tetragonal Co5Pd in P4/mmm
functional: MS-B86bl
remark: doubtful: it includes the strain energy of another functional's geometry
formation energy: 0.0 eV/atom

monoclinic Ga5InSSe5 in Cm, neutral vacancy on the selenium sublattice (site 1 of 5), 36-atom cell, from the pure elements
functional: r²SCAN+D3(BJ)
defect formation energy: 3.3 eV